Within DFT-PBEsol, the band of the O-H stretch of OH bonded to Ru and Si (one mode per cell) at the reacting site after the step O-H* + RuCp2 → O-Ru(C5H5)* + CpH on α-cristobalite SiO2(101) surface with 4.9 single silanol groups per nm² (in-plane cell area of 1.6 nm²) (remark: not checked against measurements; the product may have lower forms) is found to have an infrared intensity (per cell, field normal to the surface) of 7.6 km/mol.

Within DFT-PBEsol, the band of the Si-H stretch of SiH bonded to three Si (3 modes per cell) at the reacting site after the step SiH2Cl2(g) → SiHCl2* + H* (at two neighbouring top atoms (bare Si and bare Si)) on otherwise H-passivated (111) surface of Si (in-plane cell area of 1.2 nm²) (remark: not checked against measurements; the product may have lower forms) is found to have an infrared intensity (per cell, field normal to the surface) of 16 km/mol.